underdense amorphous InGaZnO4 of density 5.53 g/cm³, In atom (bonded to 6 O at 2.13 to 2.38 Å), sample 7, generated by quenching, no defect introduced by r2SCAN with semicore states (remark: such values missed their lab check, which had only other elements; a learned potential made the glass) → ¹¹⁵In NMR quadrupolar coupling parameter C_Q 174 MHz